First-principles data

[PBE] AgBaSmTe3 (Cmcm), spin-unpolarized: crystallographic density Dx = 6.41 g/cm3
[r2SCAN+U+rVV10] α-chromium(IV) fluoride (P42/mnm): crystallographic density Dx = 3.57 g/cm3, ΔE vs. competing phases = 9 meV/atom [experiment: CrF4 (amorphous): density = 2.89 g/cm³]
[r2SCAN] BrMn2N (I-42d): crystallographic density Dx = 4.59 g/cm3, ΔE vs. competing phases = 160 meV/atom, crystal binding energy relative to isolated atoms = 3.81 eV atom⁻¹
[r2SCAN] CuF4Fe2O2 (P21/c): crystallographic density Dx = 4.72 g/cm3, ΔE vs. competing phases = 23 meV/atom, crystal binding energy relative to isolated atoms = 4.50 eV atom⁻¹
[PBE] Rh5B4 (P63/mmc): crystallographic density Dx = 9.42 g/cm3, ΔE vs. competing phases = -18 meV/atom, crystal binding energy relative to isolated atoms = 6.33 eV atom⁻¹, D(EF) = 0.45 per eV per atom [experiment: density = 9.6 g/cm³ (hexagonal, theoretical density from lattice)]
[r2SCAN] BaGaGe5 (I-4m2): crystallographic density Dx = 5.42 g/cm3, crystal binding energy relative to isolated atoms = 3.65 eV atom⁻¹, D(EF) = 0.334 per eV per atom
[r2SCAN+U] Co5O8 (C2): crystallographic density Dx = 5.45 g/cm3, ΔE vs. competing phases = 98 meV/atom
[r2SCAN] CdSSe (P213): crystallographic density Dx = 5.37 g/cm3, ΔE vs. competing phases = 75 meV/atom, crystal binding energy relative to isolated atoms = 2.65 eV atom⁻¹
[r2SCAN] Sm3ZrBi5 (P63/mcm): crystallographic density Dx = 10.09 g/cm3, ΔE vs. competing phases = 45 meV/atom, D(EF) = 0.36 per eV per atom
[r2SCAN+rVV10] LiNaTe (P63mc): crystallographic density Dx = 3.68 g/cm3, ΔE vs. competing phases = 36 meV/atom, crystal binding energy relative to isolated atoms = 2.88 eV atom⁻¹
[r2SCAN] BC2U2 (I4/mmm): crystallographic density Dx = 12.92 g/cm3, crystal binding energy relative to isolated atoms = 6.89 eV atom⁻¹, D(EF) = 0.671 per eV per atom
[PBE] AlPt2Ta (P63/mmc): crystallographic density Dx = 15.04 g/cm3, ΔE vs. competing phases = 71 meV/atom, crystal binding energy relative to isolated atoms = 6.43 eV atom⁻¹, D(EF) = 0.61 per eV per atom
[r2SCAN+rVV10] Cl5CsSr2 (Imm2): crystallographic density Dx = 2.99 g/cm3, ΔE vs. competing phases = 73 meV/atom, crystal binding energy relative to isolated atoms = 4.14 eV atom⁻¹
[r2SCAN] AuIRb2 (Fm-3m): crystallographic density Dx = 5.22 g/cm3, crystal binding energy relative to isolated atoms = 2.52 eV atom⁻¹
[r2SCAN+U] BaCrO6Re (P312): crystallographic density Dx = 5.94 g/cm3
[r2SCAN] As4CaCsNi4 (P4/mmm): crystallographic density Dx = 5.96 g/cm3, crystal binding energy relative to isolated atoms = 3.86 eV atom⁻¹, D(EF) = 0.63 per eV per atom